Simulation summary

With r2SCAN, we obtain for an O atom (bonded to 4 Zn at 1.94 to 2.06 Å) (the higher in coupling of 2 such) in a-Ga-Zn-O (cation ratio Ga:Zn = 1:5) (quenched structure 4, no defects) (remark: such values missed their lab check; a learned potential made the glass) a quadrupole coupling C_Q of ¹⁷O of 3.11 MHz and a field-gradient asymmetry η of 0.10. With HSE06 on r²SCAN geometries, we obtain for an O atom (bonded to 3 Ga; 3.07 Å from the defect) at an O vacancy (charge 0; the missing O was bonded to 2 In and 1 Ga; nearest metals In at 1.7 Å, In at 1.9 Å, Ga at 2.6 Å, Ga at 3.1 Å and Ga at 3.4 Å) in amorphous mixed oxide of indium, gallium and zinc in the atomic proportions 3:2:1 (remark: such values missed their lab check; a learned potential made the glass) a quadrupole coupling C_Q of ¹⁷O of 5.29 MHz. With LAK on r²SCAN geometries, we obtain for an O atom (bonded to 1 In, 2 Ga and 1 Zn; to 1 In and 2 Ga without the defect; 2.90 Å from the defect) at interstitial H (charge -1; as a hydroxyl; nearest metals Zn at 2.3 Å, Zn at 2.4 Å, Zn at 2.6 Å, Ga at 2.8 Å and Ga at 3.5 Å) in amorphous mixed oxide of indium, gallium and zinc in the atomic proportions 1:2:1 (remark: such values missed their lab check; a learned potential made the glass; metals trap two of the electrons, and in HSE06 such forms are almost never as stable as charge +1; includes a lasting rearrangement of the glass) a quadrupole coupling C_Q of ¹⁷O of -2.86 MHz. With r2SCAN, we obtain for an O atom (bonded to 1 In and 2 Zn; 3.42 Å from the defect) at interstitial H (charge +1; as a hydroxyl; nearest metals In at 2.6 Å, In at 2.6 Å, In at 2.8 Å, Zn at 2.9 Å and Zn at 3.1 Å) in a-In-Zn-O (cation ratio In:Zn = 1:1) (remark: such values missed their lab check; a learned potential made the glass) a quadrupole coupling C_Q of ¹⁷O of 4.90 MHz and a field-gradient asymmetry η of 0.52. Calculations on an O atom (bonded to 1 Ga and 2 Zn; to 1 Ga and 3 Zn without the defect; 1.76 Å from the defect) at interstitial H (charge +1; as a hydroxyl; nearest metals Zn at 2.2 Å, Zn at 2.4 Å, Ga at 2.4 Å, In at 2.7 Å and Zn at 2.8 Å) in amorphous mixed oxide of indium, gallium and zinc in the atomic proportions 1:3:6 with LAK on r²SCAN geometries (remark: such values missed their lab check; a learned potential made the glass) yield a quadrupole coupling C_Q of ¹⁷O of 3.00 MHz. Calculations on an O atom (bonded to 2 In and 1 Zn; 2.89 Å from the defect) at interstitial H (charge -1; as H on metal; nearest metals Zn at 1.6 Å, Ga at 1.7 Å, Ga at 3.2 Å, Ga at 3.5 Å and Zn at 3.6 Å) in amorphous mixed oxide of indium, gallium and zinc in the atomic proportions 2:3:1 with LAK on r²SCAN geometries (remark: such values missed their lab check; a learned potential made the glass; usually not the lowest form at this charge) yield a quadrupole coupling C_Q of ¹⁷O of 4.53 MHz. With r2SCAN, we obtain for an O atom (of a hydroxyl; neighbours Ga at 2.08 Å (which has 6 O), In at 2.14 Å (5 O), Ga at 2.16 Å (5 O); H at 0.992 Å; 0.99 Å from the defect) at interstitial H (charge +1; as a hydroxyl; nearest metals In at 2.6 Å, Ga at 2.6 Å, Ga at 2.7 Å, In at 2.9 Å and In at 2.9 Å) in amorphous In-Ga oxide (In:Ga = 3:1) (remark: such values missed their lab check; a learned potential made the glass) a quadrupole coupling C_Q of ¹⁷O of -4.79 MHz and a field-gradient asymmetry η of 0.44. Calculations on an O atom (bonded to 1 In, 1 Ga and 1 Zn at 1.83 to 2.15 Å) (the lower in coupling of 2 such) in amorphous InGaZnO₄ quenched at 3 K/ps (quenched structure 6, no defects) with r2SCAN (remark: such values missed their lab check; a learned potential made the glass) yield a quadrupole coupling C_Q of ¹⁷O of 4.41 MHz and a field-gradient asymmetry η of 0.16. With r2SCAN, we obtain for an O atom (bonded to 2 In, 1 Ga and 1 Zn; 2.94 Å from the defect) at an O vacancy (charge +2; the missing O was bonded to 2 In, 1 Ga and 1 Zn; nearest metals In at 2.1 Å, Ga at 2.4 Å, In at 2.7 Å, Zn at 2.7 Å and In at 3.5 Å) in amorphous mixed oxide of indium, gallium and zinc in the atomic proportions 2:1:1 (remark: such values missed their lab check; a learned potential made the glass) a quadrupole coupling C_Q of ¹⁷O of -1.15 MHz and a field-gradient asymmetry η of 0.47. With r2SCAN, we obtain for an O atom (bonded to 4 Zn at 1.94 to 1.99 Å) in a-Ga-Zn-O (cation ratio Ga:Zn = 1:2) (quenched structure 7, no defects) (remark: such values missed their lab check; a learned potential made the glass) a quadrupole coupling C_Q of ¹⁷O of 1.28 MHz and a field-gradient asymmetry η of 0.64. With HSE06 on r²SCAN geometries, we obtain for an O atom (bonded to 3 Ga; 2.56 Å from the defect) at an O vacancy holding one H (charge +1; as H on metal; the missing O was bonded to 3 Ga; nearest metals Ga at 1.9 Å, Ga at 2.0 Å, Ga at 2.4 Å, Ga at 2.8 Å and Ga at 3.6 Å) in non-crystalline Ga₂O₃ (remark: such values missed their lab check; a learned potential made the glass) a quadrupole coupling C_Q of ¹⁷O of 6.64 MHz. With r2SCAN, we obtain for an O atom (bonded to 1 In, 1 Ga and 1 Zn; 3.71 Å from the defect) at interstitial H (charge -1; as a hydroxyl; nearest metals Ga at 2.5 Å, Zn at 2.6 Å, Zn at 2.6 Å, Zn at 2.9 Å and Ga at 2.9 Å) in amorphous In-Ga-Zn oxide (In:Ga:Zn = 1:1:4) (remark: such values missed their lab check; a learned potential made the glass; it may ionize in a larger cell; metals trap two of the electrons, and in HSE06 such forms are almost never as stable as charge +1) a quadrupole coupling C_Q of ¹⁷O of 4.02 MHz and a field-gradient asymmetry η of 0.27.